First-principles data

| crystal | system | theory | remark | s-projected atomic spin population (PAW sphere) [electrons] | on-site p spin magnetisation within the PAW radius [electrons] | d-orbital spin population in the atom's PAW sphere [electrons] |
|---|---|---|---|---|---|---|
| amorphous InGaZnO4 of low density (5.53 g/cm³) | In atom (neighbours O at 2.06, 2.07, 2.10, 2.16 and 2.21 Å; nearest metal Ga at 2.99 Å; 2.66 Å from the defect) at an O vacancy (charge +1; the missing O was bonded to 2 In, 1 Ga and 1 Zn; nearest metals Zn at 1.7 Å, Ga at 1.9 Å, In at 2.3 Å, In at 2.7 Å and Zn at 3.8 Å) | LAK on r2SCAN geometries | a learned potential made the glass; this form is never the stable one in HSE06 | -0.003 | -0.003 | 0.004 |